DFT results

trigonal TlGeIO$_{6}$ [P312] | r2SCAN + spin-orbit coupling | spin-orbit-induced spin splitting in the valence band: 1 meV | conduction-band spin splitting: 0.00 meV
hexagonal NbSn$_{2}$ [P6$_{2}$22] | DFT (r2SCAN) | position of the reflectivity dip: 400 nm | reflectance at the local minimum of the reflection spectrum: 48 %